Formula & Symmetry & System & Functional & Remark & Conduction-band effective mass [m_e] & lab value \\
\hline
yttrium tantalate (YTaO₄) & P4̄m2 & - & RPBE & doubtful & 0.72 & - \\
cubic barium titanate & Pm3̄m & - & revPBE & - & 0.63 & BaTiO3 (P4mm): electron mass 6.5 m_e (n-type) \\
silicon (Si) & C2/m & +1.2% strain applied along the [100] axis & DFT (PBE) & doubtful & 0.30 & unstrained Si (phase not stated): electron mass 0.19 m_e (lowest value of the anisotropic mass) \\
TaVO₅ & P2/m & in the TaNbO₅ lattice & MS2 & doubtful: the gap is so narrow that the bands may be inverted & 0.75 & - \\
Sr3HfTi2O9 & Cmmm & +2% biaxial strain in the (001) plane & DFT (PBEsol) & doubtful: the result may have an error that comes from the set-up or the analysis & 0.61 & - \\
zinc-blende Si₀.₅Ge₀.₅ & F4̄3m & - & RPBE & - & 0.28 & - \\
ordered W₀.₇₅Mo₀.₂₅S₁.₅Se₀.₅ & Imm2 & biaxially strained by -2% in the (010) plane & DFT-LDA & doubtful & 0.46 & - \\
ordered NaTa₀.₅Nb₀.₅O₃ & Fm3̄m & - & DFT (PBEsol) & doubtful & 0.39 & - \\
LaTiNO2 & Pmma & at 15 GPa & DFT (PBE) & doubtful: the result may have an error that comes from the set-up or the analysis & 0.52 & - \\
barium hexafluorostannate (BaSnF₆) & R3̄ & +1.5% biaxial strain in (0001), no Poisson relaxation & r2SCAN meta-GGA & - & 0.64 & - \\
ordered Hf₀.₂₅Zr₀.₂₅Ti₀.₅O₂ & P2 & +0.5% strain applied along the [010] axis & DFT (PBEsol) & - & 2.11 & - \\
HfSnSi₂O₈ & Pm & - & AM05 & - & 0.46 & - \\
Sn₂ScTaO₆ & P4/mmm & - & DFT (PBE) & - & 0.24 & - \\
HfTi3O8 & C2/m & -3% uniaxial strain along [010] & GFN1-xTB (tight binding) & doubtful & 1.38 & - \\
ordered MoSe₁.₅Te₀.₅ & P3m1 & biaxially strained by -1.5% in the (0001) plane & PBE+D3(BJ) & - & 0.48 & - \\
GeSi5N8 & Pm & -1% biaxial strain in the (001) plane & GFN1-xTB (tight binding) & - & 0.84 & - \\
SnSSe & C2/m & - & PBE+D3(BJ) & doubtful & 0.33 & - \\
Pb₂ZnSeTe₂ & P3m1 & - & revTPSS & - & 0.20 & - \\
calcite-type gallium borate & - & +3% biaxial strain in (101̄0), no Poisson relaxation & DFT-LDA & - & 0.54 & - \\
Ag₃AsSe₃ & R3c & - & DFT (PBEsol) & - & 0.38 & - \\
Ga₂Al₂GeO₈ & C2/m & ε = +1% along [010], all other strain components zero & r²SCAN+rVV10 & - & 0.34 & - \\
CdSnSTe & P3m1 & - & DFT (PBEsol) & - & 0.38 & - \\
21R-SiC & R3m & -0.75% uniaxial strain along [1-100] & GFN1-xTB (tight binding) & doubtful & 0.57 & unstrained SiC (alpha, wurtzite, P63mc): electron mass 0.6 m_e (300 K) \\
TaNb2AsO10 & Pm & -2% uniaxial strain along [010] & SCAN & - & 0.75 & - \\
ZrWO₅ & Pm & - & GLLB-SC & doubtful & 0.84 & - \\
Li2AuF5 & Cmcm & - & PBE+D3(BJ) & doubtful & 2.08 & - \\
Sb₂Se₂Te & - & atomically thin sheet, biaxially strained in plane by +2.25% & revPBE+SOC & - & 0.10 & - \\
Cu₂GeO₂ & C2/c & - & DFT (PBEsol) & - & 0.53 & - \\
Gd₂SSe₂ & P6̄m2 & - & DFT (PBE) & doubtful: the gap is so narrow that the bands may be inverted & 6.45 & - \\
AlGa2N3 & P-3m1 & - & DFT-LDA & - & 0.27 & - \\
TlCdLaMoO₆ & F4̄3m & - & AM05 & - & 1.87 & - \\
Sr₃ZrTi₂O₉ & Cmmm & - & r2SCAN meta-GGA & - & 0.67 & - \\